Calculated properties

formula; system; method; remark; result
an O vacancy near the interface of amorphous La2O3 on amorphous HfO2; 5.7 Å into the amorphous La2O3 from interface 1, at a site bonded to 4 La; HSE06; "one site in one model; a metastable level; the glass itself may hold the carrier; a lower electronic state wasn't relaxed; not converged with the cell's size; this method missed its lab check"; "transition level above valence band of amorphous La2O3 (0/-1) 4.10 eV; transition level below conduction band of amorphous La2O3 (0/-1) 0.62 eV; transition level above valence band of amorphous HfO2 (0/-1) 4.81 eV; transition level below conduction band of amorphous HfO2 (0/-1) 0.74 eV"
α-cristobalite SiO2(101) with 4.9 single silanols per nm²; reaction O-H* + Si(OMe)4 + H2O → O-Si(OMe)3* + MeOH + H2O (first ligand exchange), 1.63 nm² cell; HSE06-D3(BJ)//r2SCAN+rVV10; the saddle covers only part of the step; calculated gap of the thin slab with its surface states (at the transition state) 6.24 eV
otherwise H-passivated Si(001)-(2×1) surface; band of the rock of CH3 bonded to Si (2 modes per cell) at the reacting site after the step SiH3CH3(g) → SiH3* + CH3* (at the two atoms of one dimer (bare Si and bare Si)), computational cell 2.4 nm² in area; PBEsol; "not checked against measurements; the product may have lower forms"; infrared intensity (per cell, field normal to the surface) 0.1 km/mol
surface site with coordination number 5 on α-AlF3(01-12); reaction Al* + 3 F* + 2 CH3COOH(g) → Al vacancy + AlF(CH3COO)2(g) + 2 HF(g) at a top Al atom (originally bonded to 5 F), periodic surface cell, 1.92 nm² in area; r2SCAN+rVV10; this method missed its lab check on which materials etch; overall reaction energy per atom removed 5.25 eV